First-principles data

Within r²SCAN+rVV10, the reaction HfCpCl3 → Hf(C5H5)Cl2* + Cl* (HfCpCl3 = trichloro(cyclopentadienyl)hafnium) on hydroxylated monoclinic ZrO2(-111), with 4.5 bridging OH per nm² (1.33 nm² cell) is found to have a Bader charge of the reacting Zr atom at the transition state of 2.67 e, a Bader charge of the reacting O atom at the transition state of -1.29 e, a Bader charge of the reacting Hf atom at the transition state of 2.45 e and a Bader charge of the reacting Cl atom at the transition state of -0.77 e.